Computed values

| Formula | Symmetry | Case | Method | Remark | Result |
|---|---|---|---|---|---|
| amorphous In-Ga-Zn-O (In:Ga:Zn = 2:3:1) | - | Ga atom (bonded to 4 O; 3.51 Å from the defect) at an O vacancy holding two H (charge +2; as one H on metal and a hydroxyl; the missing O was bonded to 2 In and 2 Ga; nearest metals Ga at 1.9 Å, Ga at 2.4 Å, In at 2.5 Å, In at 3.0 Å and In at 3.4 Å) | LAK on r²SCAN geometries | such values missed their lab check; a learned potential made the glass | nuclear quadrupole coupling constant C_Q of ⁷¹Ga 13.6 MHz |
| SiH2I2 adsorption on clean Ia-3 In2O3(111) | - | non-dissociative adsorption, θ = 0.56 nm⁻² | r²SCAN+rVV10 | at best metastable, as a reacted form is lower in r2SCAN+rVV10 | surface deformation energy 0.76 eV; E(adsorbate in adsorbed geometry) − E(relaxed free adsorbate) 1.96 eV; interaction energy between the deformed adsorbate and the deformed surface -3.87 eV; nonlocal dispersion contribution to the adsorption energy -0.43 eV; change in zero-point vibrational energy on adsorption 0.03 eV; harmonic wavenumber of the highest-frequency adsorbate mode 2028 cm⁻¹ |
| an extra Nb atom in amorphous W64B20N16 | - | relaxed from the largest voids, mean over sites | r2SCAN | this method missed its lab check; a learned potential made the glass; single hops understate the barrier to diffusion | Em of the easiest single hop 2.71 eV; solution energy at the saddle point of the lowest-barrier hop, relative to bulk Nb 2.54 eV |
| nickel monosilicide | Pnma, no. 62 | vacancy-mediated Bi diffusion, replacing silicon, paired with a silicon vacancy, b the shortest and c the longest axis | PBEsol on r²SCAN geometries | the same calculation in r2SCAN missed its lab check | Q at fixed vacancy concentration 0.89 eV |
| single Zn atom adsorbed at a close-packed step of Au(100) | - | - | PBEsol | the same calculation in r2SCAN+rVV10 missed its lab check on barriers | upper-terrace surface diffusion activation energy, hop mechanism 0.713 eV; activation energy for adatom hopping along the foot of the step 0.548 eV; descent saddle-point energy for the hop mechanism, relative to the upper-edge adsorption site 0.781 eV; Ehrlich-Schwoebel (ES) barrier, hopping mechanism, as descent saddle minus terrace saddle 0.103 eV; energy barrier for an adatom at the upper step edge to descend by exchange with a step-edge atom 0.541 eV; ES barrier for descent by exchange, E_saddle(step) − E_saddle(terrace) -0.136 eV |
| Fe interstitial in hydrogenated amorphous silicon nitride (a-SiN:H, 20 at.% H) | - | charge state 0, averaged over the lowest-energy site in each cell | DD-PBE0 on r²SCAN geometries | not checked against measurements; the glass is a bond-switching model; the glass settled further in some cells; the guest binds to a flaw of the glass in some cells; this method may prefer other sites | E_sol (ref. free Fe atom) -2.48 eV |
| N-decorated O vacancy near the interface of amorphous SiO2 on amorphous InGaZnO4 (interface model 2) | - | at a depth of 2.3 Å in amorphous InGaZnO4 from interface 1 | TASK | one site in one model; the glass itself may hold the carrier; the defect moves or rebonds away from this site; includes a wider rearrangement of the stack; an unsure charge correction; the same calculation in HSE06 missed its lab check | Et − Ev (+5/+1), a-InGaZnO4 0.88 eV |
| otherwise H-covered Ge(001)-2×1 | - | reaction Cl* + H* → HCl(g) (recombinative desorption) at facing atoms of two dimer rows (Ge-Cl and Sn-H), 2.56 nm² cell | r²SCAN+rVV10 | - | transition-state interatomic distance of the Cl–H bond made in the reaction 1.35 Å; TS bond length of the Sn–H bond that is cleaved 2.34 Å; TS bond length of the Ge–Cl bond that is cleaved 3.09 Å; lower bound on the imaginary vibrational wavenumber of the transition state 69 cm⁻¹ |
| aluminum nitride | - | defect pair of Ca incorporated on the Al sublattice and B incorporated on the Al sublattice, charge 0, spin 1/2, about Cs symmetry, nucleus: N with 4 Al at 1.87 to 1.89 Å, 2.9 Å from the atom with the most spin, mean of 2 alike | HSE06 | - | ¹⁴N Fermi contact hyperfine constant 3.69 MHz; dipolar hyperfine coupling T of ¹⁴N (A∥ = A_iso + 2T) 2.46 MHz; ¹⁴N nuclear quadrupole coupling constant -0.26 MHz; nuclear quadrupole coupling asymmetry η 0.46; integrated spin magnetization in the atom's Voronoi volume 0.042 electrons; s-orbital spin population in the atom's PAW sphere 0.002 electrons |
| β-phase Si3N4 (0001) surface functionalized with NH2 at 6.0 groups/nm² and NH at 6.0 groups/nm² | - | etch step (*N)2(*NH)Si(SH) + HCl(g) → (*N)2(*NH)SiCl + H2S(g) (HCl replacing SH), simulation cell of 1.50 nm² | HSE06-D3(BJ)//r²SCAN+rVV10 with a ωB97M-V cluster correction | r2SCAN+rVV10 missed its lab check on barriers; a higher saddle may lie on the way; a lower path may exist; the saddle may be that of another motion | ETS (relative to separated reactants) 1.44 eV; reverse barrier height measured from the adsorbed product state 2.09 eV |
| Pca2₁ Hf0.5Zr0.5O2 with 6.25% Ba on cation sites, compensated by vacancies on 3.12% of O sites | - | (111) film, biaxial strain ε = 0%, one Hf15Zr15Ba2O62 quasirandom cell, lowest-lying unconstrained +P to −P path found, 32 f.u. | PBEsol | not checked against measurements; the path passes a structure below both polar states | polarization switching barrier 25.3 meV per formula unit |
| MgO(100) (clean surface) | - | surface Mg atom (bonded to 5 O, and to F of the adsorbate; level with the adsorbate-free surface's top heavy atom) beside intact adsorbed hexafluoroacetylacetone (enol), surface concentration Γ = 0.71 nm⁻² | r²SCAN ΔSCF on r²SCAN+rVV10 geometries | its lab check passed, but had no case like this; at best metastable, as a reacted form is lower; a bond of the surface opens | Mg 2p3/2 CLS relative to the substrate component 1.00 eV; initial-state part of BE(Mg 2p3/2) − BE(substrate Mg 2p3/2) 0.76 eV; final-state component of the Mg 2p3/2 CLS (referenced to the substrate line) 0.24 eV |
| ScPtGa | Pnma | - | RPBE | not checked against measurements | e-ph coupling constant 0.474; electron–phonon transport coupling parameter λtr for current along a 0.548; electron–phonon transport coupling parameter λtr for current along b 0.481; transport EPC constant λtr (c axis) 0.477; Allen-Dynes logarithmic average phonon frequency 10.2 meV |
| SiClN(CH3)2(ads) → N(CH3)2(ads) + SiCl(ads) on Mo/Si-terminated t-MoSi2(110) | - | - | harmonic transition-state theory on optB88-vdW//rev-vdW-DF2 | the same calculation in rev-vdW-DF2 missed its lab check on barriers | log10 of the forward rate constant in s⁻¹ at 200 °C 4.5; log10 of the forward rate constant in s⁻¹ at 300 °C 6.0; log10 of the forward rate constant in s⁻¹ at 400 °C 7.1; log₁₀(k_−1/s⁻¹), reverse step, per site with θ = 1 for each reacting adsorbate, T = 300 °C 7.1 |
| titanium trialuminide | I4/mmm, no. 139 | migration of the Br interstitial, resting state: Br_Al + kicked-out Al | r2SCAN | not checked against measurements | diffusion barrier in the (001) plane without zero-point correction 1.13 eV; migration energy Em within the (001) plane including zero-point energy 1.13 eV |
| β-gallium oxide | C2/m, no. 12 | defect pair of a Ga vacancy and Ca incorporated on the Ga sublattice, at Ga sites with 4 O neighbors (average 1.84 Å) and 6 O neighbors (average 2.00 Å), spin moment 0 μB in the -2 charge state and 1 μB in the -3 charge state, with the -2 charge state in a metastable structure | HISS | one charge is never the lowest (negative U); may be a broken-symmetry spin state; the pair isn't bound at some charges; an unsure charge correction; the carrier's state changes on the way, so the curve is extrapolated; from an extrapolated curve; such barriers missed their lab check, and real ones can be far lower | classical barrier to electron trapping by the defect in charge state -2, from configuration-coordinate curves 0.40 eV |
| formation of CoCl* and Cl* from CoCl2* on the Co/Si-terminated CoSi(100) slab with CH3 preadsorbed at a surface density of 6.8 nm⁻² | - | in-plane cell area 1.17 nm² | r²SCAN+rVV10//rev-vdW-DF2 | this method puts whole depositions too far uphill; the layer rearranges into a higher form than its reference, and a lower one may exist; the energy of spin polarization is rev-vdW-DF2's; the slab's lower magnetic state isn't used | energy of reaction with all species adsorbed separately -0.26 eV |
| gaseous GaCl(OiPr) | - | name: chloro(isopropoxo)gallium | binary-encounter-Bethe (BEB) theory on G0W0 levels//ωB97X-D3(BJ) | not checked against measurements | total electron ionization cross section at 10 eV 0.118 Å²; total electron ionization cross section at 12 eV 0.546 Å²; total electron ionization cross section at 15 eV 2.29 Å²; total electron ionization cross section at 20 eV 6.06 Å²; total electron ionization cross section at 30 eV 11.3 Å²; total electron ionization cross section at 50 eV 15.7 Å² |
| freestanding HfO2 membrane with (111) faces and 6 cation layers, derived from the polar oIII polymorph (Pca2_1) | - | polar axis c, with 1 × (OH⁻ added on the positive face and H⁺ added on the negative face), doped with 2 N for O and 1 O vacancy per 45 Å² cell, dopants in the outermost cation layer at the polarization's positive face | r²SCAN+rVV10 | not checked against measurements; includes a lasting rearrangement of the host | mean number of cations bound to N 3; mean N bond distance 2.110 Å; average net Bader charge per N atom -1.72 e; mean number of cations bound to NH 3; mean bond length of NH 2.30 Å; mean Bader charge of NH -1.26 e |
| nickel disilicide | Fm-3m, no. 225 | vacancy-mediated Cu diffusion, substituting for Si, as a complex with a vacant Si site | optB86b-vdW on r²SCAN geometries | not checked against measurements | solute–vacancy binding energy (positive = attractive) -0.26 eV |
| P diffusion along the coincidence interface of Mo(001) with TiN(001) | - | 8:9 coincidence cell, rotation angle 45°, TiN strained by -0.7% and -0.7% | PBEsol | the same calculation in r2SCAN missed its lab check; an idealized interface | activation energy for diffusion along [010] (including any defect formation energy) 3.30 eV; activation energy for diffusion along [-100] (including any defect formation energy) 3.30 eV; change in diffusion activation energy from bulk to boundary (direction of lowest activation energy) -0.61 eV; segregation-corrected activation energy difference, Qgb + E_seg − Q_bulk (easiest direction) -3.05 eV |
| otherwise H-covered Si(110) | - | band of the Si-H stretch of SiH bonded to three Si (the lower in wavenumber of 2 such; one mode per cell) at the reacting site after the step H2O(g) → OH* + H* (at two bonded surface atoms (bare Si and bare Si)), 1.3 nm² cell | r²SCAN+rVV10 | not checked against measurements; the product may have lower forms | IR intensity per cell from the dynamic dipole normal to the surface 18 km/mol |
| (0 0 1)-oriented nickel trialuminide surface | Pnma, no. 62 | cementite-type structure, axes c < a < b, 19.0 Å slab, relaxed in the 1×1 cell, cut between atomic planes 1.10 Å apart, with Al outermost on both sides, for the Ni atom 0.34 Å below the outermost atom | r2SCAN | - | atomic displacement along the outward surface normal from the bulk-truncated position -0.22 Å; lateral displacement relative to the bulk-terminated position 0.06 Å; q_Bader -3.22 e; minimum Ni-Al distance 2.302 Å |
| freestanding Hf0.5Zr0.5O2 membrane with (100) faces and 6 cation layers, derived from the polar oIII polymorph (Pca2_1) | - | polar axis c, Hf and Zr in alternating planes, 1×2 cell, bare, doped with 1 Zn for Hf and 1 O vacancy per 51 Å² cell, dopants in the outermost cation layer at the face with the lower vacuum level before doping | r²SCAN on r²SCAN+rVV10 geometries | the same calculation in r2SCAN+rVV10 missed its lab check; the doped film is only metastable with the dopants in the middle; includes a rearrangement of a face with the dopants in the middle | dopant segregation energy referenced to the mid-film site, negative when segregation is favored -1.539 eV per Zn |
| Al3Ni2 | P-3m1, no. 164 | vacancy-mediated Hf diffusion, substituting for Al, as a complex with a vacant Al site | RPBE on r²SCAN geometries | not checked against measurements; the host rearranges differently round the pair and the lone vacancy; in the lowest pair an atom of Ni has filled the Al vacancy and left its own site empty | solute–vacancy binding energy (positive = attractive) 0.64 eV |
| MgZnSe2 | P-4m2 | Cd on Mg's site, an ordered alloy, with the pure elements as reservoirs | r²SCAN+rVV10 with HSE06 band edges | not checked against measurements | defect formation enthalpy with the Fermi energy at midgap 1.43 eV; favored charge state for the Fermi level at the gap center 0.00 e |
| silicon on the gallium site near the interface of a-Al2O3 on a-InGaZnO4 | - | within a-InGaZnO4, 0.3 Å beyond interface 2, first shell of 5 O | HSE06 | one site in one model | total spin magnetic moment (q = +1) 0.00 μB; nearest-neighbour distance of the Si atom (Si–O), q = +1 1.630 Å; IAO charge of the Si atom, charge state +1 1.72 e |
| bare (10-10)-oriented GaN surface | - | ordered monolayer of the carboxylic acid C19H38O2 (R-COOH → RCOO* + H*, R = octadecyl, H* on a surface anion), 4.06 molecules/nm², 2 per cell | rev-vdW-DF2 | not checked against measurements | grafting energy per molecule from the vapour onto the ungrafted surface (favourable when negative) -4.48 eV; SAM formation energy per area vs the unfunctionalized surface and gas-phase precursor (favorable when negative) -18.2 eV/nm² |
| cleavage of adsorbed HCOOH to adsorbed HCOO plus adsorbed H on Mo(110) precovered to 1.1 PhMe per nm² | - | in-plane cell area 1.75 nm² | RPBE//rev-vdW-DF2 | the clean surface's cell may differ in width | transition-state destabilisation relative to the clean surface, both energies referenced to the gas (positive = less stable) 0.07 eV |
| HZO | Pc, no. 7 | defect pair of W incorporated on the Hf sublattice and Mg incorporated on the Hf sublattice, polar orthorhombic phase, Hf and Zr in alternate (001) planes, charge -2, spin 1, about C1 symmetry, nucleus: Zr with 7 O at 2.07 to 2.31 Å, 3.4 Å from the atom with the most spin | HSE06 | - | integrated spin magnetization in the atom's Voronoi volume 0.006 electrons; s-orbital spin population in the atom's PAW sphere 0.002 electrons; integrated d spin density inside the atomic PAW sphere 0.004 electrons |
| CdF2(111) | - | reaction Cd* + 2 F* + 2 Si(CH3)3(OCH3)(g) → Cd vacancy + Cd(OCH3)2(g) + 2 SiF(CH3)3(g) at a top Cd atom (originally bonded to 7 F), 1.50 nm² cell | ωB97M-V//r²SCAN+rVV10 | r2SCAN+rVV10 missed its lab check on which materials etch | energy change of the overall reaction per etched atom 4.59 eV |
| reaction HCOOH* → HCO* + OH* on Rh(211) precovered with 1.7 hfac per nm² | - | 1.78 nm² cell, hfac: hexafluoroacetylacetonate | harmonic transition-state theory on rev-vdW-DF2 | this method missed its lab check on clean surfaces' barriers; the layer has a lower arrangement that the search missed; the search may have missed a lower arrangement of the layer; any barrier to entering the layer is left out | log10 of the reactive sticking coefficient at 300 °C, neglecting site blocking by the layer -1.2 |